Simulation summary

| formula | symmetry | system | functional | remark | result |
|---|---|---|---|---|---|
| tantalum(V) nitride | Cmcm, no. 63 | Si(i) center | HSE06 hybrid DFT | - | nearest-neighbour distance dNN of Si (neighbour: N), charge +4 1.70 Å |
| alpha-quartz silica | - | C(O) center, charge 0, spin 1, about C1 symmetry, nucleus: Si with 3 O at 1.61 to 1.62 Å and 1 C at 1.79 Å, 1.79 Å from the atom with the most spin, the higher in isotropic coupling's size of 2 such | PBEsol on HSE06 geometries | - | Voronoi atomic spin population ρ 0.049 electrons |
| amorphous InGaZnO4 with a low mass density of 5.53 g cm⁻³ | - | Ga atom (bonded to 4 O; 3.86 Å from the defect) at an O vacancy holding one H (charge +1; as H on metal; the missing O was bonded to 2 In, 1 Ga and 1 Zn; nearest metals Ga at 1.7 Å, Zn at 2.0 Å, In at 2.6 Å, In at 2.9 Å and Ga at 3.2 Å) | HSE06 on r2SCAN geometries | such values missed their lab check; a learned potential made the glass | ⁷¹Ga QCC (C_Q) -7.6 MHz |
| fluorinated monoclinic HfO2(-111), with 18.3 F per nm² | - | reaction Hf(Me2amd)3* + F* → Hf vacancy + HfF(Me2amd)3(g) (Me2amd = N,N'-dimethylacetamidinate) at a top Hf atom (originally bonded to already come out onto the surface, 6.3 Å from its site, and has 6 F), in a rebuilt form of the surface, 1.31 nm² cell | ωB97M-V//r2SCAN+rVV10 | not checked against measurements; the surface has many rebuilt forms, and lower ones may exist; the surface is metastable, as it has a lower form | energy required for desorption of the etch product 4.61 eV |
| wurtzite Al0.75Sc0.25N with Zn on 12.5% of the cation sites and compensating vacancies on 4.17% of the N sites | - | cell and ions relaxed to zero stress, single Al30Sc12Zn6N46 SQS cell | DFT (PBEsol) | the same calculation in r2SCAN+rVV10 missed its lab check | optical dielectric constant normal to the c-axis 5.60; high-frequency dielectric constant parallel to the c axis 5.98 |
| gaseous Zn(nPr) | - | name: propylzinc | binary-encounter-Bethe (BEB) theory on Hartree-Fock orbitals with an ωB97M-V threshold | not checked against measurements | total electron ionization cross section at 50 eV 11.0 Å²; total electron ionization cross section at 70 eV 11.5 Å²; total electron ionization cross section at 100 eV 11.2 Å²; total electron ionization cross section at 200 eV 9.00 Å²; total electron ionization cross section at 500 eV 5.52 Å²; total electron ionization cross section at 1000 eV 3.45 Å² |
| H2(ads) → 2 H(ads) on Ir(111) with 9.7 preadsorbed O atoms per nm² | - | surface cell area 1.03 nm² | RPBE//rev-vdW-DF2 | the layer rearranges into a higher form than its reference, and a lower one may exist; the barrier may be too high, as the path starts above the reactants' lowest state; a stray imaginary mode, so a lower structure may lie near; the search may have missed a lower arrangement of the layer; DFT didn't follow the whole path | reverse activation barrier from the separately adsorbed products 0.33 eV |
| clean Cu(111) surface | - | surface Cu atom (bonded to 9 Cu, and to Mo of the adsorbate; 0.1 Å above the adsorbate-free surface's top heavy atom) beside the adsorbed product of the step MoO2Cl* → MoO2* + Cl* (earlier: MoO2Cl2 dissociates at its bond to Cl), adsorbed at a surface density of 1.14 × 10¹⁴ per cm² | r2SCAN on r2SCAN+rVV10 geometries | the product may have lower forms | ground-state QTAIM charge of Cu -0.01 e; Bader charge of Cu with the core hole (hole charge included) 0.48 e |
| RuO4 adsorbed on Si(100)-(2×1), with one Cl on each dimer atom | - | coverage 0.85 per nm², intact | r2SCAN+rVV10 | at best metastable, as a reacted form is lower in r2SCAN+rVV10; a bond of the surface opens | length of the shortest adsorbate-to-surface O-Si bond 1.69 Å; largest adsorption-induced change in Ru-O bond length 0.226 Å |
| gas-phase reaction ZrCl3(NHiPr) → ZrCl3(NH2) + propene | - | - | ωB97M(2)//PBE0-D3(BJ) | not checked against measurements | single-step barrier height in enthalpy at 298 K 284.3 kJ/mol |
| platinum | Fm-3m, no. 225 | interstitial nitrogen diffusion | RPBE + harmonic transition-state theory on rescaled r2SCAN geometries and vibrations | the same calculation in r2SCAN missed its lab check on diffusivities; run without spin, though r2SCAN would give the crystal moments | base-10 logarithm of the diffusivity D (m²/s) at 100 °C -27.6; base-10 logarithm of the diffusivity D (m²/s) at 400 °C -18.1; base-10 logarithm of the diffusivity D (m²/s) at 800 °C -13.6; activation energy for diffusion from the Arrhenius slope at 400 °C 1.59 eV; log₁₀[D₀/(m² s⁻¹)] at 400 °C -6.2 |
| AlMe2(OiPr) adsorbed on bare anatase TiO2(101) | - | coverage 0.86 per nm², intact | rev-vdW-DF2//r2SCAN+rVV10 | not checked against measurements; counts from the monomer, though the vapour can be largely dimers | E_slab+ads − E_slab − E_ads,free -2.29 eV |
| H3PO4-mediated Si–N bond cleavage in the Si(NH2)2F-NHSiH3 cluster model of SiN_x in water | - | explicit solvation by 3 further H2O, 1 mol dm⁻³ etchant, by an associative mechanism | ωB97M-V/C-PCM//B3LYP-D4 | this method missed its lab check; probably overstates the barrier, as another protonated group would leave first; ωB97M-V's Si-N barriers are far below those from measured etch rates | overall free-energy barrier ΔG‡ (25 °C, largest climb from the reactants or any earlier minimum) 31.9 kJ/mol; decadic logarithm of the Eyring–Polanyi rate per bond in s⁻¹ at 25 °C with etchant at 1 mol dm⁻³ 7.2 |
| Ce-substituted wurtzite Zn0.67Mg0.33O (cation-site fraction 4.17%) with compensating cation vacancies (cation-site fraction 4.17%) | - | zero pressure, one Zn28Mg16Ce2O48 SQS, single-domain state | r2SCAN meta-GGA | not checked against measurements | piezoelectric coefficient e33 1.42 C/m2; piezoelectric coefficient e31 -0.42 C/m2; piezoelectric coefficient e15 -0.37 C/m2; e31,eff of a substrate-clamped thin film -1.31 C/m2 |
| Mo(110)-(2×1) with 0.5 ML of O in threefold hollow sites | - | surface O atom (bonded to 3 Mo, and to Mo of the adsorbate; 0.1 Å above the adsorbate-free surface's top heavy atom) beside reacted MoF6 (split into F4Mo (on Mo and O) and 2 × F (on Mo)), adsorbed at a surface density of 0.89 × 10¹⁴ per cm² | r2SCAN+rVV10 | other products may be lower | d_min(O–Mo) 2.06 Å; O-Mo bond length (max) 2.12 Å; distance from surface O to the bonded Mo atom of the adsorbate 2.13 Å |
| gas-phase protolysis WH2Cp2 + CH3OH → WH(CH3O)Cp2 + H2 | - | - | transition-state theory with Eckart tunneling on r2SCAN-D4//ωB97X-D3(BJ) | the same calculation in ωB97M-V missed its lab check on rates | log₁₀[k∞(100 °C)/(cm³ molec⁻¹ s⁻¹)] -42.0; log₁₀[k∞(200 °C)/(cm³ molec⁻¹ s⁻¹)] -36.2; log₁₀[k∞(300 °C)/(cm³ molec⁻¹ s⁻¹)] -32.3; log₁₀[k∞(400 °C)/(cm³ molec⁻¹ s⁻¹)] -29.5 |
| TaF5 adsorbed on N-terminated ε-TaN(10-11) | - | - | r2SCAN+rVV10//rev-vdW-DF2 | the same calculation in rev-vdW-DF2 missed its lab check; some starts fell apart, so it may be short-lived | chemisorption or physisorption energy (negative if bound) -3.92 eV; formation energy referenced to solid Ta and gas-phase HF and H2 -9.54 eV |
| an O vacancy near the interface of Al2O3 on Al0.25Ga0.75N(0001) | - | 4.7 Å into the amorphous Al2O3 from interface 2, the N face, (000-1), of Al0.25Ga0.75N against Al2O3, at a site bonded to 3 Al | HISS | one site in one model; a lower structure may be missing; the same calculation in HSE06 missed its lab check | spacing of the (q/q−1) and (q+1/q) charge transition levels, U_eff = ε(q/q−1) − ε(q+1/q), at q = +1 0.21 eV |
| a regular O atom near the interface of amorphous HfO2 on amorphous InGaZn4O7 | - | 3.1 Å into the amorphous HfO2 from interface 2, total charge +1, reaction: O-H → H on another O, sought towards the channel's middle | HSE06 + transition-state theory with a kT/h prefactor | one path at one site in one model; not checked against measurements | common logarithm of the forward rate coefficient in s⁻¹, with zero-point correction, at 125 °C 8.6; common logarithm of the forward rate coefficient in s⁻¹, with zero-point correction, at 400 °C 10.6 |
| aqueous cleavage of the Si-N bond of Si(OPO(OH)2)(OH)2-NHSiH3 (a cluster model of nitride in phosphoric acid) by water (helped by H3PO4) | - | explicit solvation by 3 further H2O, 1 mol dm⁻³ etchant, by an associative mechanism | ωB97M-V/SMD//B3LYP-D4 | this method missed its lab check; in ωB97M-V/SMD it lies below a neighboring minimum, so is no barrier from that side | Gibbs free energy of the second transition state (H transfer) relative to the separated reactants at 25 °C -5.4 kJ/mol |
| gas-phase reaction MoCl5 + Si(NH2)3 → MoCl4 + SiCl(NH2)3 | - | second reactant: a molecular model of a K centre, which is a threefold Si with an unpaired electron; surface modeled: silicon nitride | ωB97M-V//ωB97X-D3(BJ) | not checked against measurements; the pair has a much lower bound form, so the molecule may stay on the site instead | heat of reaction ΔH at 298 K -350.7 kJ/mol; ΔG of reaction at 100 °C and 1 bar -345.3 kJ/mol; ΔG of reaction at 200 °C and 1 bar -343.7 kJ/mol; ΔG of reaction at 300 °C and 1 bar -342.0 kJ/mol; ΔG of reaction at 400 °C and 1 bar -340.2 kJ/mol |
| SiHF2* → SiHF* + F* on the Si-terminated tetragonal WSi2(112) surface | - | - | r2SCAN+rVV10//rev-vdW-DF2 | the same calculation in rev-vdW-DF2 missed its lab check; the surface itself rearranges; no saddle, as the path falls straight to the products | proposed-path barrier height above the adsorbed initial state 0.21 eV |
| H-terminated Si(001)-(2×1) except at the reaction site | - | reaction SiCl3* + H* → SiCl2* + HCl(g) (elimination from an adsorbed fragment; the group's Cl leaves with the other site's H, and its Si atom bonds to that site) at neighbouring atoms of two dimers in one row (Ge-SiCl3 and Ge-H), 2.36 nm² surface cell | r2SCAN+rVV10 | not checked against measurements | activation energy barrier (Ea) 2.87 eV; backward barrier from the adsorbed products 1.18 eV |
| clean Ru(0001) surface | - | C atom (bonded to 3 H and N; one of 6 alike) of intact adsorbed Al(NMe2)3, adsorbed at a surface density of 0.99 × 10¹⁴ per cm² | r2SCAN ΔSCF on r2SCAN+rVV10 geometries | not checked against measurements | core-level C 1s binding-energy shift (relative to C bonded to 3 H and N in gaseous Al(NMe2)3, after adding the adsorbate-free surface's work function) -0.55 eV; initial-state part of the C 1s shift (relative to C bonded to 3 H and N in gaseous Al(NMe2)3, after adding the adsorbate-free surface's work function) 1.84 eV; final-state (screening) part of the C 1s shift (relative to C bonded to 3 H and N in gaseous Al(NMe2)3, after adding the adsorbate-free surface's work function) -2.39 eV |
| zinc-blende aluminum arsenide | - | O(i) center, μi = μi(pure element) for every species | rev-vdW-DF2 with HSE06 band edges | a lower state may be missing; not checked against measurements | formation energy (EF = Eg/2) -1.78 eV; lowest-formation-energy charge state at midgap -2 e |
| *SiCl3N(C(CH3)(NCH3))(CH3) → *Me-amd + *SiCl3 on NiSi(111) (Ni/Si-term.) | - | Me-amd: N,N'-dimethylacetamidinate | rev-vdW-DF2 | this method missed its lab check; a lower, chelated state may have been missed; only an estimate, as no saddle converged | energy barrier for the surface reaction from the adsorbed initial state 0.68 eV |
| organosilicate glass (SiCOH) with CH2 as a quarter of its bridges (modelled as Si32C16O48H32) | - | reaction Si-O + HCl → Si-Cl + H-O of one molecule with one Si-O bond, at one 1.62 Å bond picked as typical, with the attacked Si bonded to 4 O, and the leaving O to 2 Si at an angle of 144° to the bond | rev-vdW-DF2 on r2SCAN+rVV10 geometries | the same calculation in r2SCAN+rVV10 missed its lab check on reaction energies; the glass is a bond-switching model; the attacked bond doesn't fully break | energy of the product minus that of the free molecule plus the empty glass 0.81 eV |
| beta-Si3N4 (0001) surface bearing 6.0 NH2 and 6.0 NH per nm² | - | etch step (*N)2SiF2 + CH2F2(g) → (*N)SiF3 + *N(CH2F) (CH2F2 breaking the Si-N back bond; once the site has reacted with 1 HF; the site also has a dative bond to *NH2), 1.50 nm² surface cell | r2SCAN+rVV10 | this method missed its lab check on barriers | ΔE‡ relative to the adsorbed state 2.74 eV; relative energy of the transition state, with the separated reactants as zero 2.34 eV; Eb,rev 2.55 eV |
| Si(SiH3)2F-H(aq) | - | reactant, before attack at the bond written as a dash | ωB97M-V/SMD//B3LYP-D4 | - | bond order (Wiberg) of the Si–H linkage to the departing fragment 0.92; intrinsic atomic orbital (IAO) charge on the Si center 0.74 e; IAO partial charge of the leaving hydrogen atom -0.14 e; E_HOMO -9.706 eV; E(LUMO) (may correspond to a diffuse state) 0.716 eV |
| gaseous BH(OH)2 | - | name: dihydroxyborane | ωB97X-D3(BJ) | - | Hirshfeld charge of the boron atom 0.24 e; Hirshfeld charge on the terminal H atom bonded to the central B -0.06 e; lowest charge on any coordinated OH group from Hirshfeld population analysis -0.10 e; highest Hirshfeld charge on an OH ligand -0.09 e |
| gas-phase dissociative ionization e⁻ + Ta(allyl)Cl4 → Ta(allyl)Cl3 + Cl⁺ + 2 e⁻ | - | - | B2GP-PLYP-D3(BJ)//ωB97X-D3(BJ) | not checked against measurements | thermochemical onset at 0 K 16.31 eV |
| Si–F bond cleavage in Si(OH)F2-F by H2O in aqueous solution | - | +3 explicit H2O, pure H2O, associative | LC-ωPBE-D3(BJ)/SMD//B3LYP-D4 | this method missed its lab check; the change with temperature is unreliable | log10 k (Eyring, per bond, k in s⁻¹, 80 °C, pure water) 6.8; log10 k (Eyring, per bond, k in s⁻¹, 160 °C, pure water) 6.5 |